Simulation summary

- Li7Ag2As3 (I-4m2): r2SCAN meta-GGA electronic permittivity by r2SCAN 11.30
- NaSnCl3 (Pnma): r2SCAN meta-GGA electronic permittivity by r2SCAN 3.60
- CaLaO(BO3) (R3): r2SCAN meta-GGA electronic permittivity by r2SCAN 3.37
- Na2SnSe3 (Cmc21): r2SCAN meta-GGA electronic permittivity by r2SCAN 4.45
- Rb2CaBiI (P4/nmm): r2SCAN meta-GGA electronic permittivity by r2SCAN 4.28
- chalcopyrite AgAlS2 (I-42d): r2SCAN meta-GGA electronic permittivity by r2SCAN 5.33
- K3Ag3P2 (R-3m): r2SCAN meta-GGA electronic permittivity by r2SCAN 6.83
- half-Heusler LuPtSb (F-43m): r2SCAN meta-GGA electronic permittivity by r2SCAN 19.25
- MgGa2N2 (P63/mmc): r2SCAN meta-GGA electronic permittivity by r2SCAN 6.58
- Rb2LiSeI (P4/nmm): r2SCAN meta-GGA electronic permittivity by r2SCAN 3.23
- BiGaO3 (Cm): r2SCAN meta-GGA electronic permittivity by r2SCAN 5.08
- Pb2BrCl3 (Pn-3m): r2SCAN meta-GGA electronic permittivity by r2SCAN 4.51
- AuAlS2 (R-3m): r2SCAN meta-GGA electronic permittivity by r2SCAN 7.03
- SrIn2Se2 (R-3m): r2SCAN meta-GGA electronic permittivity by r2SCAN 10.80
- CsGaS2-mC16 (C2/c): r2SCAN meta-GGA electronic permittivity by r2SCAN 3.67
- BaTaNbO6 (P-1): r2SCAN meta-GGA electronic permittivity by r2SCAN 4.67
- CoRh(BO3)2 (R-3): r2SCAN meta-GGA electronic permittivity by r2SCAN 7.08
- RbTl2Cr3O12 (C2/m): r2SCAN meta-GGA electronic permittivity by r2SCAN 3.81
- Li5BiO5 (P-1): r2SCAN meta-GGA electronic permittivity by r2SCAN 3.51
- AgAlTe2 (P-4m2): r2SCAN meta-GGA electronic permittivity by r2SCAN 7.58
- PbSiO4 (I41/amd): r2SCAN meta-GGA electronic permittivity by r2SCAN 4.83
- SbOCl (Pnma): r2SCAN meta-GGA electronic permittivity by r2SCAN 3.72
- K2TiWO6 (R3m): r2SCAN meta-GGA electronic permittivity by r2SCAN 5.11
- CaCN2 (R-3m): r2SCAN meta-GGA electronic permittivity by r2SCAN 3.18